transition-state theory on r²SCAN+rVV10 gives the reaction O-H* + Hf(NMe2)4 → O-Hf(NMe2)3* + HNMe2 (Hf(NMe2)4 = tetrakis(dimethylamido)hafnium) at a full inhibitor layer of HCOOH (bound by HCOOH + OH* → CHO2* + H2O; 4.1 per nm²), less one molecule per cell, on amorphous SiO2 with 4.1×10¹⁴ OH/cm² (1.45 nm² cell, gas at 10 Pa) (remark: not checked against measurements; from a constrained structure, not a true saddle; one patch of a glass that a learned potential made; the slab has a lower form; with estimated vibrations) an Arrhenius activation energy referenced to the adsorbed state at 250 °C of 0.05 eV, a log10 of the pre-exponential factor for the reaction from the adsorbed state in s⁻¹ at 250 °C of 13.1, a decadic logarithm of the rate coefficient in s⁻¹ for reaction out of the adsorbed state at 250 °C of 12.7, a log10 of the rate constant of the reverse reaction in s⁻¹ at 250 °C of 2.2 and a log10 of the reaction probability per surface collision at 250 °C of -0.3. transition-state theory on rev-vdW-DF2//r²SCAN+rVV10 gives the reaction [C4H10O3P]H* + Hf(NEtMe)4 → [C4H10O3P]Hf(NEtMe)3* + HNEtMe (Hf(NEtMe)4 = tetrakis(ethylmethylamido)hafnium) at a full inhibitor layer of butylphosphonic acid (bound by BuPO3H2 → PC4H10O3* + ½ H2; 5.7 per nm²) on clean (0001) surface of ruthenium (1.57 nm² cell, gas at 10 Pa) (remark: not checked against measurements; a lower path may exist; from a constrained structure, not a true saddle; the reference layer relaxed to a lower form; with estimated vibrations) an Arrhenius activation energy referenced to the adsorbed state at 250 °C of 7.17 eV, a decadic logarithm of the rate coefficient in s⁻¹ for reaction out of the adsorbed state at 250 °C of -59.3 and a log10 of the reaction probability per surface collision at 250 °C of -74.1. transition-state theory on r²SCAN+rVV10 predicts that the reaction [C5H7O2]* + Mo(PhEt)2 → [C5H7O2]Mo(PhEt)* + PhEt (Mo(PhEt)2 = bis(ethylbenzene)molybdenum) at a full inhibitor layer of acetylacetone (enol) (bound by Hacac + OH* → C5H7O2* + H2O; 3.6 per nm²), less one molecule per cell, on amorphous Al2O3 with 7.2×10¹⁴ OH/cm² (1.11 nm² cell, gas at 10 Pa) (remark: not checked against measurements; a lower path may exist; crowded by its periodic images; from a constrained structure, not a true saddle; one patch of a glass that a learned potential made; the slab has a lower form; with estimated vibrations) has an Arrhenius activation energy referenced to the adsorbed state at 250 °C of 2.97 eV, a log10 of the pre-exponential factor for the reaction from the adsorbed state in s⁻¹ at 250 °C of 12.2 and a decadic logarithm of the rate coefficient in s⁻¹ for reaction out of the adsorbed state at 250 °C of -16.4. transition-state theory on r²SCAN+rVV10 predicts that the reaction [C2H6N]* + Ru(chd)(CO)3 → [C2H6N]Ru(chd)(CO)2* + CO (Ru(chd)(CO)3 = tricarbonyl(1,3-cyclohexadiene)ruthenium) at a full inhibitor layer of bis(dimethylamino)dimethylsilane (bound by SiMe2(NMe2)2 → SiC4H12N* + C2H6N*; 1.1 per nm²) on bare TiN(100) slab (1.78 nm² cell, gas at 10 Pa) (remark: not checked against measurements; a spectator ligand has slipped on or left its metal; from a constrained structure, not a true saddle; its electronic state is in doubt; the true top may be higher; with estimated vibrations) has an Arrhenius activation energy referenced to the adsorbed state at 250 °C of 2.47 eV, a log10 of the pre-exponential factor for the reaction from the adsorbed state in s⁻¹ at 250 °C of 13.1, a decadic logarithm of the rate coefficient in s⁻¹ for reaction out of the adsorbed state at 250 °C of -10.7, a log10 of the rate constant of the reverse reaction in s⁻¹ at 250 °C of 2.8 and a log10 of the reaction probability per surface collision at 250 °C of -20.9. transition-state theory on optB88-vdW//r²SCAN+rVV10 gives the reaction O-H* + HfCl4 → O-HfCl3* + HCl at a full inhibitor layer of acetylacetone (enol) (bound by Hacac + OH* → C5H7O2* + H2O; 3.0 per nm²) on hydroxylated monoclinic ZrO2 (-111) surface with a bridging OH density of 4.5 nm⁻² (1.33 nm² cell, gas at 10 Pa) (remark: not checked against measurements; from a constrained structure, not a true saddle; with estimated vibrations) an Arrhenius activation energy referenced to the adsorbed state at 250 °C of 0.75 eV, a decadic logarithm of the rate coefficient in s⁻¹ for reaction out of the adsorbed state at 250 °C of 5.1 and a log10 of the reaction probability per surface collision at 250 °C of -7.7. transition-state theory on HSE06-D3(BJ)//r²SCAN+rVV10 gives the reaction N-H* + Ti(NMe2)4 → N-Ti(NMe2)3* + HNMe2 (Ti(NMe2)4 = tetrakis(dimethylamido)titanium) at a full inhibitor layer of acetylacetone (enol) (bound by Hacac + NH2* → C5H7O2* + NH3; 3.4 per nm²), less one molecule per cell, on a-Si3N4 with an areal density of 4.3 per nm² for NH2 and 4.3 per nm² for NH (1.16 nm² cell, gas at 10 Pa) (remark: not checked against measurements; a higher saddle may lie on the way; from a constrained structure, not a true saddle; its edge-sharing tetrahedra may be unusually reactive; one patch of a glass that a learned potential made; the slab has a lower form; with estimated vibrations) an Arrhenius activation energy referenced to the adsorbed state at 250 °C of 2.73 eV, a decadic logarithm of the rate coefficient in s⁻¹ for reaction out of the adsorbed state at 250 °C of -13.2, a log10 of the rate constant of the reverse reaction in s⁻¹ at 250 °C of 10.2 and a log10 of the reaction probability per surface collision at 250 °C of -29.8. transition-state theory on optB88-vdW//r²SCAN+rVV10 predicts that the reaction MoOCl4 → MoCl4* + O* at a full inhibitor layer of butanal (bound by butanal → C4H7O* + ½ H2; 5.9 per nm²) on clean (110) surface of molybdenum (1.54 nm² cell, gas at 10 Pa) (remark: not checked against measurements; an unconfirmed saddle; each molecule is taken to wait as the bound ion; its electronic state is in doubt; the adsorbed precursor is ionized, so this holds only at about one per cell; with estimated vibrations) has an Arrhenius activation energy referenced to the adsorbed state at 400 °C of 2.20 eV, a decadic logarithm of the rate coefficient in s⁻¹ for reaction out of the adsorbed state at 400 °C of -4.3 and a base-10 logarithm of the per-site forward rate in s⁻¹ at 400 °C, assuming no reverse reaction of -4.3. transition-state theory on optB88-vdW//r²SCAN+rVV10 gives the reaction [C2H2O2]H* + RuO4 → [C2H2O2]ORuO2(OH)* at a full inhibitor layer of acetic acid (bound by AcOH → C2H3O2* + ½ H2; 6.7 per nm²) on clean (111) surface of copper (1.48 nm² cell, gas at 10 Pa) (remark: not checked against measurements; from a constrained structure, not a true saddle; the adsorbed precursor is ionized, so this holds only at about one per cell; with estimated vibrations) an Arrhenius activation energy referenced to the adsorbed state at 250 °C of 0.32 eV, a decadic logarithm of the rate coefficient in s⁻¹ for reaction out of the adsorbed state at 250 °C of 8.5 and a base-10 logarithm of the per-site forward rate in s⁻¹ at 250 °C, assuming no reverse reaction of 4.0. transition-state theory on r²SCAN+rVV10 gives the reaction [C4H9O3P]H* + Ru(EtCp)2 → [C4H9O3P]Ru(EtCp)* + EtCpH (Ru(EtCp)2 = bis(ethylcyclopentadienyl)ruthenium) at a full inhibitor layer of butylphosphonic acid (bound by BuPO3H2 + OH* → PC4H10O3* + H2O; 4.7 per nm²), less one molecule per cell, on amorphous Ta2O5 with 4.7 OH per nm² (1.27 nm² cell, gas at 10 Pa) (remark: not checked against measurements; from a constrained structure, not a true saddle; one patch of a glass that a learned potential made; the reference layer relaxed to a lower form; the slab has a lower form; with estimated vibrations) an Arrhenius activation energy referenced to the adsorbed state at 250 °C of 1.02 eV, a log10 of the pre-exponential factor for the reaction from the adsorbed state in s⁻¹ at 250 °C of 12.0, a decadic logarithm of the rate coefficient in s⁻¹ for reaction out of the adsorbed state at 250 °C of 2.2, a log10 of the rate constant of the reverse reaction in s⁻¹ at 250 °C of 12.9 and a log10 of the reaction probability per surface collision at 250 °C of -17.2. transition-state theory on optB88-vdW//r²SCAN+rVV10 predicts that the reaction HfCl4 → HfCl3* + Cl* at a full inhibitor layer of benzotriazole (bound by benzotriazole → C6H5N3*; 2.0 per nm²) on clean (110) surface of tungsten (1.48 nm² cell, gas at 10 Pa) (remark: not checked against measurements; with estimated vibrations) has an Arrhenius activation energy referenced to the adsorbed state at 250 °C of 0.36 eV, a decadic logarithm of the rate coefficient in s⁻¹ for reaction out of the adsorbed state at 250 °C of 9.7, a log10 of the rate constant of the reverse reaction in s⁻¹ at 250 °C of 5.5 and a base-10 logarithm of the per-site forward rate in s⁻¹ at 250 °C, assuming no reverse reaction of 4.1. transition-state theory on ωB97M-V//r²SCAN+rVV10 gives the reaction [CH3O3S]* + HfCp(NMe2)3 → NMe2* + [CH3O3S]Hf(C5H5)(NMe2)2* (HfCp(NMe2)3 = (cyclopentadienyl)tris(dimethylamido)hafnium) at a full inhibitor layer of methanesulfonic acid (bound by MeSO3H + OH* → CH3SO3* + H2O; 4.2 per nm²) on amorphous HfO2 with 6.7×10¹⁴ OH/cm² (1.19 nm² cell, gas at 10 Pa) (remark: not checked against measurements; from a constrained structure, not a true saddle; one patch of a glass that a learned potential made; with estimated vibrations) an Arrhenius activation energy referenced to the adsorbed state at 250 °C of 1.97 eV, a decadic logarithm of the rate coefficient in s⁻¹ for reaction out of the adsorbed state at 250 °C of -10.9 and a base-10 logarithm of the per-site forward rate in s⁻¹ at 250 °C, assuming no reverse reaction of -18.4. transition-state theory on HSE06-D3(BJ)//r²SCAN+rVV10 predicts that the reaction O-H* + TiCl4 → O-TiCl3* + HCl at a full inhibitor layer of aniline (bound by aniline + OH* → C6H6N* + H2O; 2.7 per nm²) on amorphous TiO2 with 4.1×10¹⁴ OH/cm² (1.46 nm² cell, gas at 10 Pa) (remark: not checked against measurements; one patch of a glass that a learned potential made; with estimated vibrations) has an Arrhenius activation energy referenced to the adsorbed state at 250 °C of 0.83 eV, a decadic logarithm of the rate coefficient in s⁻¹ for reaction out of the adsorbed state at 250 °C of 5.1 and a log10 of the reaction probability per surface collision at 250 °C of 0.0.